DFT results

A vacant As site in CdMgSi2As4 (I-4, no. 82) was studied in r²SCAN with HSE06 band edges, where its number of unpaired electrons in the +3 charge state equals 0.00, its number of unpaired electrons in the +2 charge state equals 1, its number of unpaired electrons in the +1 charge state equals 0.00, its number of unpaired electrons in the 0 charge state equals 1, its number of unpaired electrons in the -1 charge state equals 0.00 and its number of unpaired electrons in the -2 charge state equals 1.
A N self-interstitial in chalcopyrite-type CuPN2 was studied in r²SCAN with HSE06 band edges (remark: further charges may be stable), where its number of unpaired electrons in the +1 charge state equals 0.00, its number of unpaired electrons in the -1 charge state equals 0.00, its number of unpaired electrons in the -2 charge state equals 1 and its number of unpaired electrons in the -3 charge state equals 0.00.